Calculated properties

silanol-terminated SiO2(101) in the α-cristobalite structure, αOH = 4.9 OH/nm² (single silanols only), reaction O-SiH2Me* + O3 → O-SiH2(OOOMe)* (oxidant's insertion; following O-H* + SiH3Me → O-SiH2Me* + H2; the grafted Si is bonded to one O of the surface), in-plane supercell area 1.63 nm² by RPBE//r2SCAN+rVV10 (remark: not checked against measurements; a lower path may exist; one determinant describes ozone poorly) => forward reaction barrier from the adsorbed state 0.78 eV, apparent barrier referenced to separated reactants 0.92 eV, reverse barrier height Eb,rev 3.02 eV, ΔE‡_overall, largest rise from any state to a subsequent one 0.92 eV
H-covered Si(001)-2×1, strained by +3.0% in its plane, reaction H* + H* → H2(g) (recombinative desorption; both atoms leave one Si atom) with both atoms from the first of two neighbouring top atoms that aren't dimerised (SiH-H and SiH-H), in-plane supercell area 2.51 nm² by RPBE//r2SCAN+rVV10 (remark: r2SCAN+rVV10 missed its lab check on barriers; the saddle may be that of another motion) => activation energy (largest minimum-to-saddle rise) 1.90 eV, reverse barrier (largest rise from a minimum to a saddle) 0.12 eV
Ge(111) with a monolayer of H (one on each outermost Ge atom), etch step (*Ge)GeHF2 + H2O(g) → *GeH + GeHF2(OH)(g) (H2O breaking the last Ge-Ge back bond), A_cell = 1.25 nm² by rev-vdW-DF2//r2SCAN+rVV10 (remark: r2SCAN+rVV10 missed its lab check on barriers) => ΔE‡ relative to the adsorbed reactants 1.72 eV, ΔE‡ measured from the separated reactants 1.46 eV, activation energy of the reverse reaction starting from the adsorbed products 1.29 eV, max(E_later − E_earlier) over all pairs of states on the reaction pathway, desorption included 1.72 eV
fluorinated α-Al2O3(0001), with 10.2 F per nm², ligand transfer F* + Ga(NMe2)3 → NMe2* + GaF(NMe2)2, which hands NMe2 to a top Al atom (originally bonded to 2 O and 2 F), 1.37 nm² cell by r2SCAN+rVV10 (remark: this method missed its lab check on barriers; a higher saddle may lie on the way; a lower path may exist; the saddle may be that of another motion; the starting site has a lower form) => intrinsic barrier from the adsorbed state 1.64 eV, energy of the TS referenced to the separated reactants -0.75 eV, activation energy of the reverse reaction, measured from the adsorbed products 1.12 eV, largest cumulative energy rise from any state to a later one on the reaction and desorption pathway 2.47 eV
(100) facet of LiF, ligand transfer F* + TiBr4 → Br* + TiFBr3, which hands Br to a top Li atom (originally bonded to 5 F), 1.18 nm² slab cell by ωB97M-V//r2SCAN+rVV10 (remark: r2SCAN+rVV10 missed its lab check on barriers; a lower path may exist; the products lie above the transition state; the saddle covers only part of the step) => activation barrier relative to the initial state 0.13 eV, energy of the TS referenced to the separated reactants -0.31 eV, largest cumulative energy rise from any state to a later one on the reaction and desorption pathway 0.54 eV
β-Si3N4(0001) surface with 6.0 NH2/nm² and 6.0 NH/nm², reaction Ta-N-H* + Si2Cl6 → Ta-N-Si(SiCl3)Cl2* + HCl (next cycle's ligand exchange; following N-H* + TaCl5 → N-TaCl4* + HCl and then N-TaCl4* + NH3 → N-TaCl3(NH2)* + HCl and then N-TaCl3(NH2)* + NH3 → N-TaCl2(NH2)2* + HCl and then N-TaCl2(NH2)2* + NH3 → N-TaCl(NH2)3* + HCl and then N-TaCl(NH2)3* + NH3 → N-Ta(NH2)4* + HCl; the grafted Ta is bonded to one NH of the surface; SiCl3 = trichlorosilyl), A_cell = 1.50 nm² by rev-vdW-DF2//r2SCAN+rVV10 (remark: r2SCAN+rVV10 missed its lab check on barriers; a higher saddle may lie on the way) => barrier height ΔE‡ referenced to the adsorbed reactant state 1.10 eV, E(TS) − E(separated reactants) -0.37 eV
six-coordinated surface site of ScF3(100), ligand transfer F* + Si(CH3)4 → CH3* + SiF(CH3)3, which hands CH3 to a top Sc atom (originally bonded to 6 F), 1.62 nm² slab cell by ωB97M-V//r2SCAN+rVV10 (remark: r2SCAN+rVV10 missed its lab check on barriers) => intrinsic barrier from the adsorbed state 1.85 eV, energy of the TS referenced to the separated reactants 0.99 eV, energy barrier of the back reaction from an intermediate 0.90 eV, largest cumulative energy rise from any state to a later one on the reaction and desorption pathway 2.01 eV
As2Se3 in the amorphous state, reaction As-Se + NH3 → As-NH2 + H-Se of one molecule with one As-Se bond, site selected as typical, As–Se distance 2.41 Å, first shell of 3 Se for the attacked As and 2 As for the leaving Se, As–Se–As = 94° by PBE0-D3(BJ) on r2SCAN+rVV10 geometries (remark: barely checked against measurements; a learned potential made the glass; other bonds change too; probably about 0.2 eV too low, to judge by coupled cluster on molecules; includes the molecule's move from another atom, where it may react more easily; a higher saddle may lie on the way) => activation energy relative to the molecule's lowest-energy state next to the bond 1.91 eV